Formula & Symmetry & System & Theory & Average DOS within approximately ±0.2 eV of the Fermi level [states/eV per atom] \\
\hline
Li2Sn2C3 & R3m & - & DFT (PBEsol) & 0.324 \\
WMo2SnTe8 & - & sheet & DFT (LDA) & 0.456 \\
NiCuAl2 & P4/mmm & +1% biaxial strain in the (001) plane & TPSS & 0.251 \\
Y4Pd4AlBi & P4/m & +1.5% uniaxial strain along [100] & AM05 & 0.584 \\